Simulation summary

GePt3Y (P4mm) was studied in linear response in PBEsol, where its λ_e-ph equals 0.33.